Simulation summary

| Crystal | Space group | Functional | Result |
|---|---|---|---|
| monoclinic Ag$_4$Ca$_3$Si$_2$ | C2/m | DFT (r2SCAN) | ħω_p 3.31 eV; Fermi-surface rms average of v$_F$ 4.24 ×10⁵ m/s; ρ$_{0λ}$ product 20.9 ×10⁻¹⁶ Ω m²; minimum plasma frequency 2.20 eV; maximum plasma frequency 3.81 eV; ρ$_{0λ}$ along the best axis 16.7 ×10⁻¹⁶ Ω m² |
| cubic HfBa$_4$P$_4$ | P$\bar{4}$3n | r2SCAN+rVV10 | mean Bader effective charge Q$_B$ of Ba 1.35 e; mean Bader effective charge Q$_B$ of Hf 1.68 e; mean Bader effective charge Q$_B$ of P -1.77 e |